| Formula | Symmetry | Case | Functional | Remark | Result |
|---|---|---|---|---|---|
| rhombohedral MoS₂ | - | tantalum in an interstitial position (Taᵢ) | HSE06 hybrid DFT | a lower state may be missing; spin-orbit coupling matters here, and is left out; a less sure level; may be too deep; less sure for a partly filled d or f shell; this method missed its lab check | donor level (+1/0) below Ec 0.13 eV |
| interstitial O in amorphous In-Ga-Zn oxide (In:Ga:Zn = 1:2:1) | - | at a site where it rests at charge 0 as a peroxide ion, with O bonded to Ga at 1.87 Å, Zn at 2.22 Å, and O bonded to Zn at 1.96 Å, In at 2.15 Å | DD-PBE0 | a learned potential made the glass; not checked against measurements, and a related check on crystals missed; a single hole may be bound too weakly; one site in one model; includes a lasting rearrangement of the glass | acceptor level (0/-1) below Ec 1.30 eV; double acceptor level (-1/-2) below Ec 1.96 eV; acceptor level (0/-1) above Ev 2.58 eV; double acceptor level (-1/-2) above Ev 1.92 eV |
| V_O in amorphous In-Ga-Zn-O (In:Ga:Zn = 1:3:2 at. ratio) | - | mean over 4 sites with 2 Ga + 1 Zn around the O site | HSE06 hybrid DFT | a learned potential made the glass; not checked against measurements; the RPA puts such levels lower in energy | energy of the conduction band minimum relative to the (+2/0) transition level, after any downhill hop at each charge 0.30 eV |
| O interstitial in amorphous In-Ga-O (In:Ga = 1:1) | - | at a site where it rests at charge 0 as a peroxide ion, with O bonded to Ga at 1.94 Å, In at 2.27 Å, and O bonded to Ga at 1.89 Å, Ga at 2.07 Å | DD-PBE0 | a learned potential made the glass; not checked against measurements, and a related check on crystals missed; a single hole may be bound too weakly; one site in one model | acceptor level (0/-1) below Ec 0.54 eV; double acceptor level (-1/-2) below Ec 1.51 eV; acceptor level (0/-1) above Ev 3.03 eV; double acceptor level (-1/-2) above Ev 2.07 eV |
| interstitial H in amorphous Sn-Zn oxide (Sn:Zn = 1:1) | - | 155-atom sample no. 6 | HISS | a learned potential made the glass; not checked against measurements | position of the (+1/-1) defect level below the bottom of the conduction band (energetically most favourable site for each charge, hydride centres only at -1) -0.68 eV; E_CBM − ε(+1/-1), each charge state in its own ground-state site -0.64 eV |
| substitutional F on the O site in amorphous Ga-Zn-O (Ga:Zn = 2:1) | - | at an O site originally bonded to Ga at 1.82 Å, Ga at 1.95 Å, Zn at 1.98 Å | HSE06 hybrid DFT | a learned potential made the glass; not checked against measurements; one site in one model; includes a lasting rearrangement of the glass | transition level (+1/-1) below Ec -0.15 eV |
| N on O's site in amorphous In-Ga-Zn oxide (In:Ga:Zn = 1:4:1) | - | at an O site originally bonded to Ga at 1.85 Å, Ga at 1.91 Å, Ga at 2.01 Å | HISS | a learned potential made the glass; not checked against measurements, and a related check on crystals missed; one site in one model; includes a lasting rearrangement of the glass | transition level (+1/-1) below Ec 1.12 eV |
| F on O's site in amorphous InGaZnO4 of low density (4.75 g/cm³) | - | at an O site originally bonded to Ga at 1.88 Å, Zn at 2.01 Å, In at 2.26 Å, In at 2.45 Å | DD-PBE0 | a learned potential made the glass; not checked against measurements; one site in one model; one of its charges may have a lower form; includes a lasting rearrangement of the glass | transition level (+1/-1) below Ec 0.35 eV |
| N on O's site in amorphous Ga-Zn oxide (Ga:Zn = 1:1) | - | at an O site originally bonded to Ga at 1.85 Å, Ga at 1.89 Å, Zn at 2.12 Å, Zn at 2.25 Å | HSE06 (relaxed in HSE06) | a learned potential made the glass; not checked against measurements, and a related check on crystals missed; one site in one model | donor level (+1/0) below Ec 1.84 eV; acceptor level (0/-1) below Ec 1.30 eV; transition level (+1/-1) above Ev 1.29 eV; donor level (+1/0) above Ev 1.02 eV; acceptor level (0/-1) above Ev 1.56 eV |
| substitutional Cl on the O site in amorphous In-Zn-O (In:Zn = 5:1) | - | at an O site originally bonded to In at 2.04 Å, In at 2.07 Å, In at 2.11 Å | HSE06 (relaxed in HSE06) | a learned potential made the glass; not checked against measurements; one site in one model; one of its charges may have a lower form; it settled at another place or with other bonds | transition level (+1/-1) below Ec -2.09 eV |
| O interstitial in amorphous In-Ga-O (In:Ga = 3:1) | - | at a site where it rests at charge 0 as a peroxide ion, with O bonded to In at 2.11 Å, In at 2.13 Å, and O bonded to In at 2.12 Å, Ga at 2.14 Å | HISS | a learned potential made the glass; not checked against measurements, and a related check on crystals missed; one site in one model; includes a lasting rearrangement of the glass | transition level (0/-2) below Ec 1.31 eV; transition level (0/-2) above Ev 1.87 eV |
| substitutional N on the O site in amorphous In-Zn-O (In:Zn = 2:1) | - | at an O site originally bonded to Zn at 1.94 Å, Zn at 2.03 Å, In at 2.19 Å, In at 2.20 Å | r2SCAN meta-GGA | a learned potential made the glass; not checked against measurements, and a related check on crystals missed; the RPA puts such levels lower in energy; one site in one model; in a larger cell the conduction band may take its electrons | transition level (+1/-1) below Ec 0.20 eV |
| interstitial H in amorphous In2O3 (in cells of 150 atoms) | - | mean over samples | r2SCAN meta-GGA | a learned potential made the glass; not checked against measurements; the RPA puts such levels lower in energy | position of the (+1/-1) defect level below the bottom of the conduction band (energetically most favourable site for each charge, hydride centres only at -1) -1.61 eV |
| substitutional Cl on the O site in amorphous Ga-Zn-O (Ga:Zn = 1:5) | - | mean over sites | HSE06 hybrid DFT | a learned potential made the glass; not checked against measurements; some of its traps are shallow in r2SCAN, and may ionise in a larger cell | transition level (+1/-1) below Ec -0.34 eV |
| V_O defect in amorphous In-La oxide, In/La = 5/1 | - | mean over 5 sites with 3 In + 1 La around the O site | HSE06 hybrid DFT | a learned potential made the glass; not checked against measurements; the RPA puts such levels lower in energy; some of its traps are shallow in r2SCAN, and may ionise in a larger cell; at some sites another trap is over 1 eV lower | energy of the conduction band minimum relative to the (+2/0) transition level, after any downhill hop at each charge -0.41 eV |
| interstitial H in amorphous In-Ga-Sn oxide (In:Ga:Sn = 4:1:1) | - | mean over sites | r2SCAN meta-GGA | a learned potential made the glass; not checked against measurements; the RPA puts such levels lower in energy | depth of the (+1/-1) level below the conduction band edge with only the hydride included in charge state -1 -1.51 eV |
| interstitial oxygen in amorphous indium gallium zinc oxide (In:Ga:Zn = 5:1:3) | - | at a site where it rests at charge 0 as a peroxide ion, with O bonded to Zn at 1.97 Å, In at 2.35 Å, and O bonded to In at 2.11 Å, In at 2.16 Å | r2SCAN meta-GGA | a learned potential made the glass; not checked against measurements, and a related check on crystals missed; the RPA puts such levels lower in energy; one site in one model | transition level (0/-2) below Ec 0.59 eV |
| rhombohedral BaTiO₃ | - | substitutional zinc on the titanium site (Zn_Ti) | DD-RSH-CAM | a charge may not be stable | double donor level (+2/+1) below Ec 4.26 eV; donor level (+1/0) below Ec 4.04 eV |
| B-Nb₂O₅ | C2/c | hydrogen in an interstitial position (Hᵢ) | DD-RSH-CAM | a lower state may be missing; not checked against measurements | donor level (+1/0) below Ec 0.74 eV; acceptor level (0/-1) below Ec 0.19 eV |
| an O vacancy in amorphous In-Zn oxide (In:Zn = 1:1) | - | 162-atom sample no. 3 | r2SCAN meta-GGA | a learned potential made the glass; not checked against measurements; the RPA puts such levels lower in energy; the neutral vacancy may ionise in a larger cell | E_CBM − ε(+2/0), each charge state in its own ground-state site -0.82 eV |
| H interstitial in amorphous In-Nb-O (In:Nb = 5:1) | - | mean over sites | HSE06 (relaxed in HSE06) | a learned potential made the glass; not checked against measurements; the RPA puts such levels lower in energy; single trapped electrons weren't searched, and may be lower in hybrids | depth of the (+1/-1) level below the conduction band edge with only the hydride included in charge state -1 -0.77 eV |
| orthorhombic Sb₂Se₃ | - | substitutional gallium on the antimony site (Ga_Sb), on the 4c site with 5 Se neighbours at a mean 2.84 Å | DD-RSH-CAM | a charge may not be stable; a lower state may be missing | transition level (0/-2) below Ec 0.13 eV |
| substitutional F on the O site in amorphous Ga-Zn-O (Ga:Zn = 5:1) | - | mean over 11 sites with 3 Ga around the replaced O | HSE06 hybrid DFT | a learned potential made the glass; not checked against measurements | transition level (+1/-1) below Ec -0.04 eV |
| O₂_i molecule in a-In-Ga-Zn-O at an In:Ga:Zn atomic ratio of 2:1:2 | - | mean over sites beside voids | HSE06 (relaxed in HSE06) | a learned potential made the glass; not checked against measurements, and a related check on crystals missed | transition level (0/-2) below Ec 0.48 eV; double acceptor level (-1/-2) below Ec 0.38 eV |
| rhombohedral YOF | - | substitutional silicon on the fluorine site (Si_F) | HSE06 hybrid DFT | a charge may not be stable; the carriers may be the host's own; the host's gap may be too narrow | transition level (-3/-4) below Ec 0.01 eV |
| Cl on O's site in amorphous In-Ga oxide (In:Ga = 1:5) | - | at an O site originally bonded to Ga at 1.87 Å, Ga at 1.91 Å, Ga at 1.92 Å | HSE06 hybrid DFT | a learned potential made the glass; not checked against measurements; one site in one model; one of its charges may have a lower form; includes a lasting rearrangement of the glass | transition level (+1/-1) below Ec -1.03 eV |
| O₂_i molecule in a-In-Ga-Zn-O at an In:Ga:Zn atomic ratio of 2:1:3 | - | at a site beside a void where it rests at charge 0 as a triplet O2 molecule, with O bonded to Zn at 2.28 Å, and O bonded to Zn at 2.19 Å | r2SCAN meta-GGA | a learned potential made the glass; not checked against measurements, and a related check on crystals missed; one site in one model | double acceptor level (-1/-2) below Ec 0.34 eV |
| N on O's site in amorphous In-Ga-Zn oxide (In:Ga:Zn = 4:1:1) | - | at an O site originally bonded to In at 2.04 Å, In at 2.09 Å, In at 2.12 Å | HSE06 (relaxed in HSE06) | a learned potential made the glass; not checked against measurements, and a related check on crystals missed; one site in one model | donor level (+1/0) below Ec 0.26 eV; transition level (+1/-1) above Ev 2.12 eV; donor level (+1/0) above Ev 2.07 eV |
| H interstitial in amorphous In-Ge-O (In:Ge = 5:1) | - | 155-atom sample no. 4 | r2SCAN meta-GGA | a learned potential made the glass; not checked against measurements; the RPA puts such levels lower in energy; the trap may ionise in a larger cell | E_CBM − ε(+1/-1), each charge state in its own ground-state site -0.82 eV |
| substitutional F on the O site in amorphous Ga-Zn-O (Ga:Zn = 1:2) | - | at an O site originally bonded to Ga at 1.83 Å, Ga at 1.85 Å, Zn at 1.99 Å | r2SCAN meta-GGA | a learned potential made the glass; not checked against measurements; one site in one model; one of its charges may have a lower form; includes a lasting rearrangement of the glass | transition level (+1/-1) below Ec -0.74 eV |
| V_O defect in amorphous In-Al oxide, In/Al = 2/1 | - | mean over sites | HSE06 (relaxed in HSE06) | a learned potential made the glass; not checked against measurements; the RPA puts such levels lower in energy; leaves out sites that trap nothing, so probably too deep for the whole film; some of its traps are shallow in r2SCAN, and may ionise in a larger cell | transition level (+2/0) below Ec -0.19 eV; energy of the conduction band minimum relative to the (+2/0) transition level, after any downhill hop at each charge -0.26 eV; depth of the +2/0 charge-transition level below the conduction-band minimum, same site for both charge states 0.15 eV |
| HfZrO₄ | Cmmm | substitutional fluorine on the oxygen site (F_O), on the 4g site with 1 Hf + 2 Zr neighbours at a mean 2.10 Å | DD-RSH-CAM | a lower state may be missing; the carriers may be the host's own; a charge may not be stable; this method missed its lab check | acceptor level (0/-1) below Ec 0.36 eV |